DFT results

| compound | space group | system | theory | remark | elastic-constant Debye temperature TD [K] | experimental value |
|---|---|---|---|---|---|---|
| 9R Li | R-3m | - | GGA-PBEsol | - | 348.1 | Li (Im-3m): Debye temperature 344 K (calorimetric, limit T to 0 K) |
| InSc2AlN4 | P2/m | - | GGA-PBEsol | - | 724.5 | - |
| NiPt4RuSi4 | Amm2 | in the unit cell of RuPt4NiGe4 | GGA-PBEsol | - | 294.4 | - |
| HgCs | P-1 | - | GGA-PBEsol | - | 66.36 | - |
| TaAu3 | Pmmn | - | GGA-PBEsol | - | 247.9 | - |
| Sc4WMn5 | P4/mmm | - | r²SCAN | doubtful | 336.2 | - |
| HfTi2C4 | Immm | - | r²SCAN | - | 582.6 | - |
| OsZr2Si2 | C2/m | - | HSE | - | 471.0 | - |
| GaNb | Pnma | - | GGA-PBEsol | - | 439.1 | - |
| Pd2Ta2GeSi | Pmc21 | - | GGA-PBEsol | - | 338.8 | - |
| AlGaHgSe3Te | P1 | - | GGA-PBEsol | - | 199.5 | - |
| Mo2Ta5 | C2/m | - | GGA-PBEsol | - | 296.1 | - |
| GaAuTi | P-6m2 | - | GGA-PBEsol | - | 323.7 | - |
| GaRhGd | Cmcm | - | PET-OMat-S (machine-learned potential) | - | 267.5 | - |
| Mg3Au8 | C2/m | - | r²SCAN | - | 199.7 | - |
| Sc4InN5 | I4/m | - | GGA-PBEsol | - | 756.6 | - |